We ran r2SCAN molecular dynamics on the recoil ejection of HfBr from the surface of rearranged form of bare monoclinic HfO2(001), then modified (O replaced by 2 Br: 0.9 per nm²) (kick along the outward normal to the group HfBr as a whole with ligands that it shared with its neighbours, which has 4 Hf-O and 1 Hf-Br bonds to the surface and whose Hf lies 1.93 Å below the highest atom, 1.06 nm² cell at 0 K, one trajectory after a recoil of 22.05 eV) and found that its increase in potential energy at t = 118.91 fs is 11.82 eV, its increase in potential energy at t = 142.34 fs is 13.75 eV, its increase in potential energy at t = 175.34 fs is 14.46 eV, its increase in potential energy at t = 211.34 fs is 14.82 eV and its increase in potential energy at t = 250.34 fs is 14.22 eV.